First-principles data

crystal & symmetry & method & ΔH_f [eV per atom] \\
\hline
tetragonal Pd-Ag-Ga compound Pd2AgGa2 & #127 & r²SCAN & -0.47 \\
orthorhombic Sr2PtGe3 (strontium platinum germanide) & #25 & r²SCAN & -0.80 \\